First-principles data

PbBa3Br4F4 (P4mm) / HSE06+D3 / formation energy -3.0 eV/atom
MnCa5O6 (C2/m) / HSE / formation energy -2.8 eV/atom
MgCu2GeSe4 (I-42m) / r2SCAN+rVV10 / formation energy -0.6 eV/atom
Ti7HfPb16O32 (Cm) / r2SCANh / formation energy -2.1 eV/atom
TiNiLa2O6 (P21/c) / r2SCAN+U+rVV10 / formation energy -3.3 eV/atom
ordered Mg0.5Hg0.5O (R-3m) / r2SCAN+rVV10 / formation energy -1.6 eV/atom
W7RhS16 (P1) / HSE06+D3 / formation energy -0.8 eV/atom
InCuY (P-62m) / r2SCAN+rVV10 / formation energy -0.5 eV/atom
IrTiGe (Pnma) / r²SCAN / formation energy -0.8 eV/atom
ZrRuSi (P-62m) / GGA-PBEsol / formation energy -1.0 eV/atom
Al31IrSb8As24 (R3m) / r2SCAN+rVV10 / formation energy -0.4 eV/atom
Fe3B2 (P4/mbm) / r²SCAN / formation energy -0.3 eV/atom
CuPdSe4 (P2/c) / r²SCAN / formation energy -0.2 eV/atom
Al3NiTm3Si2 (P-62m) / r2SCAN+rVV10 / formation energy -0.8 eV/atom
Ti2Ca3O7 (I4/mmm) / r2SCAN+rVV10 / formation energy -3.4 eV/atom; vs expt.: Ti2Ca3O7 (Cmc21): formation enthalpy = -3950.5 kJ/mol (298 K)
CrP2O7 (P21) / r2SCAN+rVV10 / formation energy -2.3 eV/atom
SiSeS (Ima2) / r2SCAN+D4 / formation energy -0.6 eV/atom
PtNi2Y6 (Immm) / r²SCAN / formation energy -0.5 eV/atom
KCuTe2 (P42/ncm) / r2SCAN+rVV10 / formation energy -0.5 eV/atom
TcTiN2 (Pmmn) / r²SCAN / formation energy -0.8 eV/atom
Eu4As2O (I4/mmm) / r²SCAN / formation energy -1.9 eV/atom
Ca2PF (R-3m) / r²SCAN / formation energy -2.2 eV/atom
TiHf4Sr23O32 (Cmmm) / r2SCAN0 / formation energy -3.2 eV/atom
BiLaS3 (Pnma) / r2SCAN+rVV10 / formation energy -1.5 eV/atom
Ag11Sr (I41/amd) / r²SCAN / formation energy -0.1 eV/atom
SrGeSe2 (Pmc21) / r2SCANh / formation energy -1.3 eV/atom
Ti4HfN (C2/c) / r²SCAN / formation energy -0.7 eV/atom
AlZn11Sc (C2/m) / r²SCAN / formation energy -0.2 eV/atom
MgGeTeO6 (P312) / r2SCAN+rVV10 / formation energy -1.9 eV/atom
PtLa4Si5O18 (P1) / r²SCAN / formation energy -3.0 eV/atom
Bi2Ir (P21/c) / r2SCAN+rVV10 / formation energy -0.1 eV/atom
Ga2Zr3 (P4/mbm) / r²SCAN / formation energy -0.6 eV/atom